First-principles data

Al4ZrC4 in P-3m1, #164 | LAK | calculated band-gap energy: 0.00 eV
ordered Ge0.125Si0.875 in P-4m2, #115 | DFT-PBE | calculated band-gap energy: 0.55 eV